First-principles data

Within PET-OMat-S (machine-learned potential), GeSi14C (P3m1) is found to have an elastic constant C44 of 50.43 GPa, a Poisson's ratio (Hill average) of 0.233, a Vickers hardness (empirical estimate) of 8.626 GPa, a longitudinal speed of sound in a polycrystal of 7.994 km/s, a transverse speed of sound in a polycrystal of 4.719 km/s and an elastic Debye temperature of 580.0 K.